Computed values

Calculations on holmium nickel germanide (HoNiGe2) in Cmcm with r2SCAN meta-GGA yield an elastic constant C11 of 154 GPa, an elastic constant C12 of 85.1 GPa, an elastic constant C13 of 73.0 GPa, an elastic constant C22 of 175 GPa, an elastic constant C23 of 115 GPa and an elastic constant C33 of 153 GPa. Calculations on ordered Ba0.5Sr1.5Au in C2/m with r2SCAN meta-GGA yield an elastic constant C46 of 1.8 GPa. With r2SCAN+rVV10, we obtain for K3GeTe3 in C2/c an elastic constant C11 of 32.2 GPa, an elastic constant C12 of 7.5 GPa, an elastic constant C13 of 10.7 GPa, an elastic constant C22 of 19.8 GPa, an elastic constant C23 of 3.1 GPa and an elastic constant C33 of 30.3 GPa. Calculations on SrTi2Pt2 in I4/mmm with r2SCAN meta-GGA yield an elastic constant C11 of 186 GPa, an elastic constant C12 of 79.6 GPa, an elastic constant C13 of 81.7 GPa, an elastic constant C33 of 138 GPa, an elastic constant C44 of 40.6 GPa and an elastic constant C66 of 51.2 GPa. Calculations on C20H16N4O16Pr2 in P-1 with r2SCAN+rVV10 yield an elastic constant C24 of -9.0 GPa, an elastic constant C25 of 2.2 GPa, an elastic constant C26 of -2.3 GPa, an elastic constant C34 of -10.9 GPa, an elastic constant C35 of -3.6 GPa and an elastic constant C36 of 1.4 GPa. Calculations on calcium niobium oxide (CaNb2O6) in Pbam with r2SCAN meta-GGA yield an elastic constant C44 of 53.3 GPa, an elastic constant C55 of 60.7 GPa and an elastic constant C66 of 79.1 GPa. Calculations on C4H10N2O10Zn in C2/c with r2SCAN+rVV10 yield an elastic constant C46 of 2.9 GPa. With r2SCAN meta-GGA, we obtain for Sr3Mg7Pt4 in C2/m an elastic constant C46 of 1.4 GPa. With r2SCAN+U, we obtain for KAg2FeV2O8 in P-3 an elastic constant C15 of -3.1 GPa. With r2SCAN+U, we obtain for bismuth zinc cobalt oxide (Bi2ZnCoO6) in R3 an elastic constant C11 of 241 GPa, an elastic constant C12 of 129 GPa, an elastic constant C13 of 67.1 GPa, an elastic constant C33 of 149 GPa, an elastic constant C44 of 46.0 GPa and an elastic constant C14 of 9.0 GPa. Calculations on MgFeRu4Ga2 in P4/mmm with r2SCAN meta-GGA yield an elastic constant C11 of 367 GPa, an elastic constant C12 of 93.9 GPa, an elastic constant C13 of 155 GPa, an elastic constant C33 of 284 GPa, an elastic constant C44 of 139 GPa and an elastic constant C66 of 63.1 GPa. With r2SCAN meta-GGA, we obtain for PdSi4P4 in P1 an elastic constant C24 of 28.7 GPa, an elastic constant C25 of -6.6 GPa, an elastic constant C26 of -10.4 GPa, an elastic constant C34 of -3.5 GPa, an elastic constant C35 of 21.9 GPa and an elastic constant C36 of 5.8 GPa.